{"formula": "thermal ALD of Rh on Rh(211) from [RhCl(CO)2]2, then O3", "case": "doses: 10 Pa for 2 s then 100 Pa for 10 s, with 5 s purges", "xc": "a mean-field microkinetic model on rev-vdW-DF2 (worse than guessing on published processes)", "remark": "this model missed its lab check; every site acts as a step edge in the model; the model has no sink for the precursor's carbon, so any that stays limits growth; crowding rests on a rough rule; saturation is unsure, as dense layers rebuild the surface; by-products leave only because the model's crowding weakens their binding; self-limited growth; growth may be false, as it's under a layer whose volatility is assumed", "net Rh gain per ALD cycle at a substrate temperature of 200 °C [atoms/nm²]": 4.8}